Simulation summary

DFT-PBEsol run on wurtzite CdO in P63mc, (10-10) surface, 6.3 Å film finished: electron affinity = 5.33 eV
DFT (r2SCAN) run on WMoSSe3 in Cm, point defect Sb_S (next to 1 Mo and 2 W), substitution level 1/4 (remark: doubtful: it includes the strain energy of another functional's geometry) finished: ΔE_sub = 2.73 eV
DFT-PBEsol run on Ge2Si in Imma, point defect Ge_Si^×, germanium-rich, 30 atoms/cell finished: formation energy = 0.02 eV
DFT (r2SCAN) run on LaLuO3 (lanthanum lutetium oxide) in P2_1/m finished: a = 5.854 Å, b-axis length = 3.737 Å, length of lattice vector c = 6.632 Å, ρ_calc = 8.284 g/cm^3, mean nearest-neighbour (NN) spacing = 2.252 Å, β (conventional cell) = 90.96 degrees
DFT-PBE run on Ge2SiN4 in P2_1/m, point defect C_N (site 1 of 4), substitution level 1/16 finished: total magnetization of the cell = 1 Bohr magnetons, highest spin magnetic moment among all atomic sites = 0.372 Bohr magnetons
DFT-PBEsol run on GaAlAs2 in Pmc2_1 finished: formation energy from the elements = -0.36 eV/atom
vdW-DF-cx run on HfZrSnSe6 in P3m1, point defect As_Se (site 6 of 6), substitution level 1/24 (remark: doubtful) finished: total magnetization of the cell = 0.334 Bohr magnetons, highest spin magnetic moment among all atomic sites = 0.035 Bohr magnetons
r2SCAN+rVV10 run on Cd6SnSb in P4/mmm, point defect Pb_Sn, substitution level 1/4 (remark: doubtful) finished: density of states N(E) averaged over approximately E_F ± 0.4 eV = 0.298 states/eV per atom
DFT-PBE run on BaSrF4 in R-3m, (11-20) facet, 8.6-Å-thick slab finished: electron affinity = 0.96 eV
DFT-PBE run on W2MoSi6 in C2/m, (100) surface, 17.8 Å film finished: work function φ = 4.75 eV
DFT-PBEsol run on PdNi in R-3m, (10-10) facet, 3.8-Å-thick slab finished: magnetization M = 0.60 μB/atom
DFT-PBEsol run on Sn2GeSi in P3m1 finished: density of states N(E) averaged over approximately E_F ± 0.4 eV = 0.153 states/eV per atom
PBE+D3(BJ) run on HfTeSe in P3m1 finished: average volume per atom = 26.5 A^3/atom
DFT (LDA) run on beta-GaAlO3, (0 0 1) facet, 22.0-Å-thick slab finished: E_vac − E_VBM = 7.11 eV
PET-MAD-S 1.6 (machine-learned potential) run on In2Al6As5N3 in Pm finished: formation energy from the elements = -0.55 eV/atom
PBE+D3(BJ) run on MoReS4 in Pm (remark: without LO-TO splitting) finished: highest phonon wavenumber at q = 0 (without LO–TO splitting) = 402 1/cm
DFT-PBEsol run on AlCu, (110) film, about 14 Å thick, with Ga for the outermost Al (remark: doubtful) finished: density of states N(E) averaged over approximately E_F ± 0.2 eV = 0.319 states/eV per atom
WC run on rock-salt ZnO in Fm-3m, Li substituting for Zn, 1 in 16 (remark: doubtful: it includes the strain energy of another functional's geometry) finished: ΔE_sub = 0.00 eV
DFT-PBEsol run on AgInS2 (silver indium sulfide) in P3m1, (11-20) facet, 6.1-Å-thick slab finished: mean nearest-neighbour (NN) spacing = 2.425 Å, film thickness (nucleus to nucleus) = 4.811 Å, shortest interatomic distance d_min = 2.351 Å
revPBE run on HfTi3O8 in Immm, point defect Hf_Ti^× (site 2 of 2), 36-site supercell finished: calculated widest band gap in the vicinity of the Fermi level = 2.094 eV, calculated E_gap (HOMO-LUMO) = 2.094 eV
rSCAN run on Cu2InGaO4 in P-3m1 finished: calculated band gap E_g = 0.80 eV
DFT-PBEsol run on A-type gadolinium oxide, (0001) facet, 17.5-Å-thick slab finished: electron affinity = 2.85 eV; vs experiment: Gd2O3 (Ia-3): electron affinity = 2.5 eV
DFT (LDA) run on PbI2 (lead iodide), point defect Tl_Pb in a sheet, substitution level 1/12 finished: E_vac − E_VBM = 5.73 eV
DFT-PBE run on SrAl2Si2 in P-3m1 finished: density of states N(E) averaged over approximately E_F ± 0.2 eV = 0.136 states/eV per atom